First-principles data

[HSE06 hybrid DFT] HgSi2O4 [Imma]: calculated minimum direct energy gap = 3.62 eV
[HSE06 hybrid DFT] SrBi2Te4 [R-3m]: calculated minimum direct energy gap = 1.12 eV
[r2SCAN meta-GGA] NaAlP2S6 [Fdd2]: calculated minimum direct energy gap = 3.10 eV
[r2SCAN meta-GGA] YSnSbO6 [P321]: calculated minimum direct energy gap = 2.53 eV, calculated energy gap including spin-orbit interaction = 2.49 eV
[HSE06 hybrid DFT] BaPbSn2O6 [Imm2]: calculated minimum direct energy gap = 2.91 eV, calculated density = 8.12 g/cm³, energy relative to competing phases = 48 meV per atom
[HSE06 hybrid DFT] KPaO3 [Pm-3m]: calculated minimum direct energy gap = 5.36 eV
[HSE06 hybrid DFT] InI [Cmcm]: calculated minimum direct energy gap = 1.68 eV
[HSE06 hybrid DFT] RbCaI3 [Pm-3m]: calculated minimum direct energy gap = 4.74 eV
[r2SCAN+rVV10] ScSCl [Pmmn]: calculated minimum direct energy gap = 2.35 eV
[HSE06 hybrid DFT] Cs2GeSe4 [C2/m]: calculated minimum direct energy gap = 2.66 eV
[HSE06 hybrid DFT] CaMg2P2 [P-3m1]: calculated minimum direct energy gap = 3.20 eV
[HSE06 hybrid DFT] RbAlO2 [Fd-3m]: calculated minimum direct energy gap = 5.07 eV, calculated density = 3.70 g/cm³, energy relative to competing phases = 17 meV per atom